Computed values

Within rev-vdW-DF2, the band of the scissor of AsH2 bonded to Si (one mode per cell) at the reacting site after the step AsH3(g) → AsH2* + H* (at neighbouring atoms of two dimers in one row (bare Si and bare Ge)) on clean Si(001)-(2×1) surface (cell covering 2.4 square nanometres) (remark: not checked against measurements; the product may have lower forms) is found to have a surface-normal component of the infrared intensity per cell of 0.2 km/mol.
The band of the Si-O stretch of OH bonded to Hf and Si (mixed with the motion of the slab's own bonds; one mode per cell) at the reacting site after the step O-H* + HfBr4 → O-HfBr3* + HBr on α-cristobalite SiO2(101) with 4.9 single silanols per nm² (1.6 nm² cell) was studied in GGA-PBEsol (remark: not checked against measurements; the product may have lower forms; less sure, as it couples to atoms that were held; rough, from few k-points), where its infrared intensity per cell, sum of the two in-plane polarizations equals 440 km/mol.